| compound | space group | method | remark | result |
|---|---|---|---|---|
| AuRbS₂ | P4/mbm, tetragonal | HSE06 | - | computed E_g 2.1 eV |
| Sc₃Ge | P4₂/n, tetragonal | r2SCAN | the magnetic order is undecided | net magnetic moment μ 0.4 μB/atom |
| AlSrGeH | P3m1, trigonal | r2SCAN with the gap of HSE06, with independent particles | - | optical constant k of the film at 193 nm 2.18; film refractive index at 193 nm 0.96 |
| Al₂CuAgTe₄ | I-4, tetragonal | HSE06 | - | computed E_g 2.1 eV |